Simulation summary

When monoclinic Y6AlGaSe4 (space group C2/m) (+1.5% biaxial strain in the (001) plane) is calculated with DFT (PBEsol) (remark: without LO-TO splitting), the ω_max(Γ) is 293 1/cm.